DFT results

Q: What does r2SCAN meta-GGA give for YCu3Ga2 [P63/mmc]?
A: The Y 4d orbital occupancy per atom is 2.1, the centre of gravity of the occupied Y 4d states with respect to the Fermi energy is -2.19 eV, the Cu 3d orbital occupancy per atom is 9.7, the centre of gravity of the occupied Cu 3d states with respect to the Fermi energy is -3.37 eV, the Ga 4s orbital occupancy per atom is 1.3 and the centre of gravity of the occupied Ga 4s states with respect to the Fermi energy is -6.78 eV.

Q: What does r²SCAN+U give for CdFe3(CO3)4 [No. 1]?
A: The Cd 4d orbital occupancy per atom is 10, the mean energy of the filled cadmium 4d states measured from the valence band edge is -8.10 eV, the Fe 3d orbital occupancy per atom is 6.2, the mean energy of the filled iron 3d states measured from the valence band edge is -3.26 eV, the C 2p orbital occupancy per atom is 1.4 and the mean energy of the filled carbon 2p states measured from the valence band edge is -7.82 eV.

Task: estimate the r2SCAN meta-GGA result for CaCuO2 [No. 65].
Answer: Cu 3d orbital occupancy per atom 9.3, mean energy of the filled copper 3d states measured from the valence band edge -2.94 eV, O 2p orbital occupancy per atom 5.3 and mean energy of the filled oxygen 2p states measured from the valence band edge -3.38 eV

Task: estimate the r²SCAN+rVV10 result for Ba6Bi3O2 [No. 139].
Answer: O 2p orbital occupancy per atom 5.3 and centre of gravity of the occupied O 2p states with respect to the Fermi energy -2.24 eV

Task: estimate the r2SCAN meta-GGA result for Ti2Pd8Ge [No. 71].
Answer: Ge 4p orbital occupancy per atom 2.8 and centre of gravity of the occupied Ge 4p states with respect to the Fermi energy -4.17 eV

Q: What does r2SCAN meta-GGA give for Sc2Ta4In3C3 [No. 15]?
A: The In 5p orbital occupancy per atom is 2.3, the centre of gravity of the occupied In 5p states with respect to the Fermi energy is -3.16 eV, the C 2p orbital occupancy per atom is 3.3 and the centre of gravity of the occupied C 2p states with respect to the Fermi energy is -4.47 eV.

Q: What does r2SCAN meta-GGA give for La2Ni4GaSb3 [P-4m2]?
A: The La 5d orbital occupancy per atom is 2.3, the centre of gravity of the occupied La 5d states with respect to the Fermi energy is -2.62 eV, the La 4f orbital occupancy per atom is 0.2, the centre of gravity of the occupied La 4f states with respect to the Fermi energy is -1.79 eV, the Ni 3d orbital occupancy per atom is 8.9 and the centre of gravity of the occupied Ni 3d states with respect to the Fermi energy is -1.85 eV.

Task: estimate the r2SCAN meta-GGA result for ScPd8Bi2 [C2/m].
Answer: Sc 3d orbital occupancy per atom 1.6, centre of gravity of the occupied Sc 3d states with respect to the Fermi energy -2.60 eV, Pd 4d orbital occupancy per atom 9.4, centre of gravity of the occupied Pd 4d states with respect to the Fermi energy -2.68 eV, Bi 6s orbital occupancy per atom 1.7 and centre of gravity of the occupied Bi 6s states with respect to the Fermi energy -11.11 eV

Q: What does r²SCAN+rVV10 give for YbLu2Po4 [No. 10]?
A: The Lu 4f orbital occupancy per atom is 14, the centre of gravity of the occupied Lu 4f states with respect to the Fermi energy is -6.19 eV, the Po 6p orbital occupancy per atom is 4.5 and the centre of gravity of the occupied Po 6p states with respect to the Fermi energy is -3.05 eV.

Q: What does r2SCAN meta-GGA give for La5Ir2AuIn2 [No. 127]?
A: The Au 5d orbital occupancy per atom is 9.6, the centre of gravity of the occupied Au 5d states with respect to the Fermi energy is -4.98 eV, the In 5s orbital occupancy per atom is 1.3, the centre of gravity of the occupied In 5s states with respect to the Fermi energy is -5.22 eV, the In 5p orbital occupancy per atom is 2.0 and the centre of gravity of the occupied In 5p states with respect to the Fermi energy is -1.53 eV.

Q: What does r²SCAN+rVV10 give for C15H10O6Zn [No. 13]?
A: The Zn 3d orbital occupancy per atom is 9.9, the mean energy of the filled zinc 3d states measured from the valence band edge is -4.29 eV, the H 1s orbital occupancy per atom is 0.6, the mean energy of the filled hydrogen 1s states measured from the valence band edge is -5.56 eV, the C 2p orbital occupancy per atom is 2.7 and the mean energy of the filled carbon 2p states measured from the valence band edge is -4.51 eV.

Task: estimate the r2SCAN meta-GGA result for ordered Hf0.75Ti0.25Rh [No. 123].
Answer: Hf 5d orbital occupancy per atom 2.9, centre of gravity of the occupied Hf 5d states with respect to the Fermi energy -3.29 eV, Ti 3d orbital occupancy per atom 2.7, centre of gravity of the occupied Ti 3d states with respect to the Fermi energy -2.77 eV, Rh 4d orbital occupancy per atom 8.3 and centre of gravity of the occupied Rh 4d states with respect to the Fermi energy -3.49 eV

Q: What does r2SCAN meta-GGA give for PtPb [P63/mmc]?
A: The Pt 5d orbital occupancy per atom is 9.0, the centre of gravity of the occupied Pt 5d states with respect to the Fermi energy is -3.26 eV, the Pb 6s orbital occupancy per atom is 1.7, the centre of gravity of the occupied Pb 6s states with respect to the Fermi energy is -8.69 eV, the Pb 6p orbital occupancy per atom is 2.3 and the centre of gravity of the occupied Pb 6p states with respect to the Fermi energy is -3.49 eV.

Task: estimate the r2SCAN meta-GGA result for VFePd14 [No. 123].
Answer: V 3d orbital occupancy per atom 3.6, centre of gravity of the occupied V 3d states with respect to the Fermi energy -2.13 eV, Fe 3d orbital occupancy per atom 6.3, centre of gravity of the occupied Fe 3d states with respect to the Fermi energy -4.14 eV, Pd 4d orbital occupancy per atom 9.3 and centre of gravity of the occupied Pd 4d states with respect to the Fermi energy -2.73 eV

Task: estimate the r2SCAN meta-GGA result for ordered W0.1875Mo0.8125 [No. 38].
Answer: W 5d orbital occupancy per atom 4.8, centre of gravity of the occupied W 5d states with respect to the Fermi energy -3.10 eV, Mo 4d orbital occupancy per atom 5.2 and centre of gravity of the occupied Mo 4d states with respect to the Fermi energy -3.00 eV

Q: What does r²SCAN+U give for TlMnF6 [No. 2]?
A: The Tl 6s orbital occupancy per atom is 0.6, the mean energy of the filled thallium 6s states measured from the valence band edge is -6.24 eV, the Tl 6p orbital occupancy per atom is 0.5, the mean energy of the filled thallium 6p states measured from the valence band edge is -4.26 eV, the Mn 3d orbital occupancy per atom is 4.7 and the mean energy of the filled manganese 3d states measured from the valence band edge is -3.39 eV.